Calculated properties

- gas-phase ligand exchange MoCp2Cl2 + Si2H6 → MoHCp2Cl + SiH3SiH2Cl: PBE0-D3(BJ)//ωB97X-D3(BJ) (remark: not checked against measurements) reaction enthalpy ΔHr (298 K) -43.0 kJ/mol
- homogeneous gas reaction in which IrH(PF₃)₃ oxidatively adds SiH₂Cl₂ to afford IrH₂(SiHCl₂)(PF₃)₃: ωB97M-V//ωB97X-D3(BJ) (remark: this method missed its lab check on transition metals' reaction enthalpies) reaction enthalpy ΔHr (298 K) -176.2 kJ/mol, ΔG_rxn (100 °C, 1 bar) -103.0 kJ/mol, ΔG_rxn (200 °C, 1 bar) -82.6 kJ/mol, ΔG_rxn (300 °C, 1 bar) -62.4 kJ/mol, ΔG_rxn (400 °C, 1 bar) -42.3 kJ/mol
- the gas-phase oxidative addition Ru(dmbd)(CO)2 + CH3OH → RuH(CH3O)(dmbd)(CO)2, dmbd: 2,3-dimethylbutadiene: PW6B95-D3(BJ)//ωB97X-D3(BJ) (remark: the same calculation in ωB97M-V missed its lab check on transition metals' reaction enthalpies; a species has a lower, rearranged form) reaction enthalpy ΔHr (298 K) 7.6 kJ/mol
- gas-phase conversion of YCl₃ to Y(SiCl₃)Cl₂ via silylation by SiHCl₃ with release of HCl: CCSD(T)//ωB97X-D3(BJ) (remark: not checked against measurements; a species has a lower isomer; an atom bridges the metal and another atom in the product) reaction enthalpy ΔHr (298 K) 148.5 kJ/mol
- gas-phase proton-transfer reaction Hf(CH₃O)(OH)₃ + H₂O → Hf(OH)₄ + CH₃OH: CCSD(T)//ωB97X-D3(BJ) (remark: the same calculation in ωB97M-V missed its lab check on transition metals' reaction enthalpies) reaction enthalpy ΔHr (298 K) 10.9 kJ/mol
- gas-phase proton-transfer reaction GaH₂F + H₂ → GaH₃ + HF: PW6B95-D3(BJ)//ωB97X-D3(BJ) reaction enthalpy ΔHr (298 K) 93.1 kJ/mol
- gas-phase reaction CoCp(CO) + Si(OOH)(OSiH3)3 → CoH(OOSi(OSiH3)3)Cp(CO), second reactant: a molecular model of a hydroperoxide; surface modeled: silica: r2SCAN-D4//ωB97X-D3(BJ) (remark: not checked against measurements) reaction enthalpy ΔHr (298 K) -63.2 kJ/mol
- the gas-phase silylation MoO2Br2 + Si2Cl6 → MoO2(SiCl3)Br + SiBrCl3: PBE0-D3(BJ)//ωB97X-D3(BJ) (remark: not checked against measurements; a species has a lower, rearranged form) reaction enthalpy ΔHr (298 K) 41.2 kJ/mol
- the gas-phase protolysis Ru(acac)2(CO)2 + CH3CH(CH3)OH → Ru(CH3CH(CH3)O)(acac)(CO)2 + Hacac, Hacac: acetylacetone (enol), acac: acetylacetonate: PBE0-D3(BJ)//ωB97X-D3(BJ) (remark: the same calculation in ωB97M-V missed its lab check on transition metals' reaction enthalpies) reaction enthalpy ΔHr (298 K) 124.8 kJ/mol
- vapor-phase protonolysis of Rh(Me-amd)(CO)₂ with HBr, releasing N,N'-dimethylacetamidine (HMe-amd) and leaving RhBr(CO)₂, HMe-amd: N,N'-dimethylacetamidine, Me-amd: N,N'-dimethylacetamidinate: ωB97M-V//ωB97X-D3(BJ) (remark: this method missed its lab check on transition metals' reaction enthalpies) reaction enthalpy ΔHr (298 K) 26.0 kJ/mol, ΔG_rxn (100 °C, 1 bar) 7.3 kJ/mol, ΔG_rxn (200 °C, 1 bar) 1.6 kJ/mol, ΔG_rxn (300 °C, 1 bar) -4.1 kJ/mol, ΔG_rxn (400 °C, 1 bar) -9.8 kJ/mol
- gas-phase proton-transfer reaction Nb(CH₃)₃Cl₂ + HI → Nb(CH₃)₃ClI + HCl: CCSD(T)//ωB97X-D3(BJ) (remark: the same calculation in ωB97M-V missed its lab check on transition metals' reaction enthalpies) reaction enthalpy ΔHr (298 K) 11.3 kJ/mol
- vapor-phase addition of NH₃ to MoO₂(C5H7O2)2 to form Mo(NH₂O)(C5H7O2)2(OH), acac: acetylacetonate: r2SCAN-D4//ωB97X-D3(BJ) (remark: not checked against measurements) reaction enthalpy ΔHr (298 K) 196.7 kJ/mol